hexagonal Hf2SiN (P63/mmc, no. 194)
functional: SevenNet-0 (machine-learned potential)
remark: without LO-TO splitting
highest zone-center phonon: 377 cm⁻¹

YHfIr2Al (I-4m2)
functional: r2SCAN+rVV10
density of states within about 0.2 eV of the Fermi level: 0.644 states/eV per atom

monoclinic BaBeGeO4 (Cm, no. 8)
functional: r2SCAN+D3(BJ)-ATM
remark: doubtful: it includes the strain energy of another functional's geometry
formation energy: -2.65 eV per atom

monoclinic WNbS2TeSe (Pm, no. 6)
functional: vdW-DF-cx
remark: doubtful: it includes the strain energy of another functional's geometry
energy of mixing from WNbS2Se2 and WNbS2Te2 in the R3m structure: -4.978 meV/atom

tetragonal V2Mn (I4/mmm, no. 139)
functional: HSE06 hybrid DFT
calculated band gap: 0.00 eV

tetragonal AuPd2 (I4/mmm, no. 139)
functional: DFT (PBEsol)
elastic constant C13: 178.7 GPa
elastic constant C33: 221.3 GPa
elastic constant C44: 79.44 GPa
Poisson's ratio (Hill average): 0.389
longitudinal speed of sound in a polycrystal: 4.164 km/s
transverse speed of sound in a polycrystal: 1.774 km/s

orthorhombic calcium peroxide (Immm, no. 71), under 2.5 GPa
functional: DFT (PBEsol)
calculated smallest direct gap: 2.397 eV

tetragonal HfPtAg2 (I4/mmm, no. 139)
functional: LAK
volume: 18.3 Å³ per atom

tetragonal Fe2Pd3Zn (P4/mmm, no. 123)
functional: DFT (PBEsol)
density of states within about 0.4 eV of the Fermi level: 0.627 states/eV per atom
spin polarisation near the Fermi level: -53.62 %
largest spin moment on one atom: 3.002 μB

triclinic In2GaAlSb2As2 (P1, no. 1)
functional: DFT (PBEsol)
longitudinal speed of sound in a polycrystal: 4.186 km/s
transverse speed of sound in a polycrystal: 2.327 km/s
elastic Debye temperature: 253.3 K

tetragonal SrGa6 (P4/mmm, no. 123)
functional: PET-MAD-S 1.6 (machine-learned potential)
volume: 20.8 Å³ per atom

tetragonal Li5PS (P4/mmm, no. 123)
functional: PBEsol on HSE06 bands + spin-orbit coupling
electron mobility at 300 K (mean over directions): 73.77 cm²/(V s)
electron mobility at 300 K (in the basal plane): 73.23 cm²/(V s)
electron mobility at 300 K (along c): 74.84 cm²/(V s)
hole mobility at 300 K (mean over directions): 36.10 cm²/(V s)
hole mobility at 300 K (in the basal plane): 52.47 cm²/(V s)
hole mobility at 300 K (along c): 3.354 cm²/(V s)